First-principles data

Compound  Space group  Functional  Formation energy per atom [eV per atom]
AgAsBa  P-6m2  r2SCAN+rVV10  -0.9
Hf2N3Ti  I4/mmm  r²SCAN  -1.9
CeEuP2  R-3m  r2SCAN+rVV10  -1.6
LiPaSc2Se6  R3  r2SCAN+rVV10  -1.7
Ca4Ga3  R-3m  r²SCAN  -0.4
CrGe2La6Se14  P1  r2SCAN+rVV10  -1.7
Pd2Se6Te  P-31m  r2SCAN+rVV10  -0.2
AgAuPt2  P4mm  r²SCAN  0.0
NiS2Zr  Pnma  r²SCAN  -1.4
Nb3O24Sc11  P1  r²SCAN  -3.6
C13H8ClNO3  P-1  r2SCAN+rVV10  -0.1
BLaRh4  P6/mmm  r²SCAN  -0.6
LaMg3Rh4  P4/mmm  r²SCAN  -0.5
As3CuLa2Pd4  P-4m2  r²SCAN  -0.9
PdCm2O4  Cmce  r²SCAN  -2.7
half-Heusler HfPtSn  -  r²SCAN  -1.1